a regular C-C bond with added O near the interface of SiO2 on the polar faces of 4H-SiC (model 4), 1.1 Å into the 4H-SiC from interface 1, the Si face, (0001), of 4H-SiC against SiO2
functional: HSE
remark: one site in one model; the passivant doesn't stay bonded at the defect; the defect moves or rebonds away from this site; this method missed its lab check
isotropic C$\bar{1}$3 hyperfine coupling of the atom with the largest spin density, charge state +1: 259.1 MHz